At the r²SCAN+rVV10 level, the short-circuited IrAl(001)/wz-Al0.67Sc0.33N(0001)/IrAl(001) heterostructure with each electrode terminated by its Ir plane (8 cation planes thick, ordered alloy with zigzag chains of the rarer cation, CsCl-type IrAl strained to fit the film, abrupt single-domain model, polarized from bottom to top, with one N moved from the film's outermost layer into the electrode at the bottom interface, one per 83 Å², neutral cell) (remark: not checked against measurements; the electrode is strained by up to 5.7%) shows a distance from the removed atom's site to the nearest scandium after ionic relaxation of 2.17 Å, a distance from the removed atom's site to the nearest nitrogen after ionic relaxation of 2.92 Å, a distance from the removed atom's site to the nearest iridium after ionic relaxation of 1.27 Å, a distance from the removed atom's site to the nearest aluminum after ionic relaxation of 1.82 Å, an optimised nearest-neighbour separation of the displaced nitrogen from iridium of 2.05 Å and an optimised nearest-neighbour separation of the displaced nitrogen from aluminum of 1.96 Å.